Computed values

- bare Mo(110), tetrakis(dimethylamido)hafnium adsorbed on a full inhibitor layer of aniline (bound by aniline → C6H6N* + ½ H2; 2.6 per nm²), less one molecule per cell,, 1.54 nm² cell: transition-state theory on rev-vdW-DF2//r2SCAN+rVV10 (remark: not checked against measurements; with estimated vibrations) activation energy for molecular desorption from the Arrhenius equation at 250 °C 0.76 eV, log10 k_des (k_des in s⁻¹) for desorption of the intact molecule at 150 °C 10.1, log10 k_des (k_des in s⁻¹) for desorption of the intact molecule at 250 °C 11.8, log10 k_des (k_des in s⁻¹) for desorption of the intact molecule at 350 °C 13.0
- bare Cu(111), tricarbonyl(2,3-dimethylbutadiene)ruthenium adsorbed on a full inhibitor layer of pyridine (bound by pyridine → C5H4N* + ½ H2; 4.7 per nm²), less one molecule per cell,, 1.48 nm² cell: transition-state theory on rev-vdW-DF2//r2SCAN+rVV10 (remark: not checked against measurements; with estimated vibrations) activation energy for molecular desorption from the Arrhenius equation at 250 °C 0.66 eV, log10 k_des (k_des in s⁻¹) for desorption of the intact molecule at 150 °C 10.6, log10 k_des (k_des in s⁻¹) for desorption of the intact molecule at 250 °C 12.1
- amorphous TiO₂ with 4.1×10¹⁴ OH/cm², 3-hexyne adsorbed, 1.46 nm² cell: transition-state theory on ωB97M-V//r2SCAN+rVV10 (remark: not checked against measurements; one patch of a glass that a learned potential made) activation energy for molecular desorption from the Arrhenius equation at 250 °C 0.86 eV, log10 k_des (k_des in s⁻¹) for desorption of the intact molecule at 150 °C 6.7, log10 k_des (k_des in s⁻¹) for desorption of the intact molecule at 250 °C 8.7, log10 k_des (k_des in s⁻¹) for desorption of the intact molecule at 350 °C 10.0, log10 k_des (k_des in s⁻¹) for desorption of the intact molecule at 450 °C 10.9
- amorphous HfO2 with 6.7 OH per nm², trimethylaluminium adsorbed, 1.19 nm² cell: transition-state theory on rev-vdW-DF2//r2SCAN+rVV10 (remark: not checked against measurements; one patch of a glass that a learned potential made) activation energy for molecular desorption from the Arrhenius equation at 250 °C 1.26 eV, log10 k_des (k_des in s⁻¹) for desorption of the intact molecule at 150 °C 4.1, log10 k_des (k_des in s⁻¹) for desorption of the intact molecule at 250 °C 7.0, log10 k_des (k_des in s⁻¹) for desorption of the intact molecule at 350 °C 9.0, log10 k_des (k_des in s⁻¹) for desorption of the intact molecule at 450 °C 10.4